## ordered BaSe0.75Te0.25 in I4/mmm
PET-MAD-S 1.6+D3(BJ) (machine-learned potential) results
G_VRH: 23.66 GPa
polycrystalline Young's modulus (Hill): 58.87 GPa
elastic stiffness coefficient c11: 89.71 GPa
elastic stiffness coefficient c12: 12.25 GPa
elastic stiffness coefficient c13: 12.48 GPa
elastic stiffness coefficient c33: 91.42 GPa

## Ag4Au4Ge in I4/mmm
GGA-PBEsol results
G_VRH: 26.70 GPa
polycrystalline Young's modulus (Hill): 75.15 GPa
elastic stiffness coefficient c11: 185.8 GPa
elastic stiffness coefficient c12: 96.22 GPa
elastic stiffness coefficient c13: 122.9 GPa
elastic stiffness coefficient c33: 163.2 GPa

## CdPtAgAu5 in Immm
PET-OMAD-S (machine-learned potential) results
G_VRH: 29.07 GPa
polycrystalline Young's modulus (Hill): 82.18 GPa
maximum zone-centre phonon frequency ω_max of the modelled cell: 170.6 cm-1
ΔE_mix vs. I4/mmm Pt2AgAu5 and I4/mmm Cd2AgAu5: -2.169 meV atom⁻¹
ν_H: 0.414
polycrystalline P-wave velocity: 3.378 km s⁻¹

## Al4PN3 in P-43m
GGA-PBEsol results
G_VRH: 81.91 GPa
polycrystalline Young's modulus (Hill): 208.9 GPa
maximum zone-centre phonon frequency ω_max of the modelled cell: 564.8 cm-1
ΔE_mix vs. F-43m AlP and F-43m AlN: 269.6 meV atom⁻¹
ν_H: 0.275
estimated Vickers hardness (empirical correlation): 12.37 GPa